DFT results

CaTl$_{2}$P$_{2}$ in P6$_{3}$/mmc; HSE06; net magnetic moment: 0.0 μB per atom
Y$_{16}$Bi$_{15}$VO$_{48}$ in P1; r²SCAN (remark: the magnetic order is undecided); net magnetic moment: 0.0 μB per atom